Computed values

r²SCAN gives InO2Rb [R-3m] a formation energy of -1.74 eV per atom.
HSE06+D3 gives AgBrHgS [Pmma] a formation energy of -0.35 eV per atom.
BEEF-vdW gives rock-salt lanthanum nitride [Fm-3m] a magnetic moment per atom of 0.00 μ_B/atom.
r2SCAN+U gives CaMnO6Si2 [C2/c] a shear modulus G of 58 GPa and an elastic modulus of 146 GPa.